First-principles data

Pd6Zn2P in P-62m was studied in DFT (r2SCAN), where its formation energy equals -0.47 eV/atom. Within r²SCAN+rVV10, Pt2GeO6 in C2/m is found to have a formation energy of -0.97 eV/atom. Within DFT (r2SCAN), IrS2Br in R-3m is found to have a formation energy of -0.34 eV/atom. Within DFT (r2SCAN), monoclinic Ir7Zr3Si4 in C2/m is found to have a formation energy of -1.04 eV/atom. monoclinic GaCdAg2F8 in P2/m was studied in DFT (r2SCAN), where its formation energy equals -2.09 eV/atom. Within r²SCAN+rVV10, monoclinic ThTe3 in P2_1/m is found to have a formation energy of -1.14 eV/atom. monoclinic BiCm3Ru4O14 in C2 was studied in DFT (r2SCAN), where its formation energy equals -2.02 eV/atom. orthorhombic In4CuPdSc2 in Amm2 was studied in DFT (r2SCAN), where its formation energy equals -0.49 eV/atom. Within DFT (r2SCAN), orthorhombic AuYLaSi3 in Fmmm is found to have a formation energy of -0.87 eV/atom. TlBi2 in P6/mmm was studied in r²SCAN+rVV10, where its formation energy equals 0.00 eV/atom. Within DFT (r2SCAN), tetragonal IrW2B2 in P4/mbm is found to have a formation energy of -0.31 eV/atom. C10H10BiBr5N2 in P-1 was studied in r²SCAN+rVV10, where its formation energy equals -0.23 eV/atom. Within DFT (r2SCAN), monoclinic Ag3Na4Cl8 in C2/m is found to have a formation energy of -1.39 eV/atom. Within DFT (r2SCAN), tetragonal Pt2Ni9Ge in P4/mmm is found to have a formation energy of -0.12 eV/atom. monoclinic MgAg3F7 in C2/m was studied in DFT (r2SCAN), where its formation energy equals -1.91 eV/atom. ScHfZnAl in P4mm was studied in DFT (r2SCAN), where its formation energy equals -0.37 eV/atom. Within r²SCAN+rVV10, cubic PdPbCs2Cl6 in Fm-3m is found to have a formation energy of -1.61 eV/atom. Within DFT (r2SCAN), orthorhombic IrRhNiNb in Pmmm is found to have a formation energy of -0.50 eV/atom. trigonal CuYS2 in P3m1 was studied in DFT (r2SCAN), where its formation energy equals -1.60 eV/atom. Within DFT (r2SCAN), rhombohedral Y2CaK7B15O30 in R32 is found to have a formation energy of -2.74 eV/atom. orthorhombic PaAgTlTe3 in Cmcm was studied in r²SCAN+rVV10, where its formation energy equals -0.70 eV/atom. Within DFT (r2SCAN), orthorhombic SnAl2Y2 in Cmmm is found to have a formation energy of -0.60 eV/atom. triclinic CuCeNa2F8 in P-1 was studied in r²SCAN+U, where its formation energy equals -3.14 eV/atom. Within DFT (r2SCAN), trigonal RhAgLiF6 in P-31c is found to have a formation energy of -1.99 eV/atom. Within DFT (r2SCAN), orthorhombic Al2BiSbO8 in Cmmm is found to have a formation energy of -2.07 eV/atom. Within r²SCAN+rVV10, trigonal PuYCsI6 in P312 is found to have a formation energy of -1.55 eV/atom. Within r²SCAN+rVV10, C10H10CrO5S in P-1 is found to have a formation energy of -0.35 eV/atom. monoclinic AuPd6V2 in C2/m was studied in DFT (r2SCAN), where its formation energy equals -0.25 eV/atom. Within r²SCAN+rVV10, triclinic TaIn2F8 in P-1 is found to have a formation energy of -2.90 eV/atom. Within r²SCAN+rVV10, Rb3SrCe2S6 in C2/m is found to have a formation energy of -2.06 eV/atom. orthorhombic CrCs3S3 in Cmce was studied in r²SCAN+rVV10, where its formation energy equals -1.25 eV/atom. Within DFT (r2SCAN), tetragonal Al3NiCa in I4mm is found to have a formation energy of -0.39 eV/atom.